First-principles data

Compound; System; Functional; Distance between the H and Cl atoms that become bonded in the reaction [Å]; Mayer bond order for the hydrogen–chlorine bond established in the course of the reaction
reactant adduct in the vapor-phase protolysis step TiCl4 + CH3CH2OH → Ti(CH3CH2O)Cl3 + HCl; singlet spin state; ωB97X-D3(BJ); 2.58; 0.02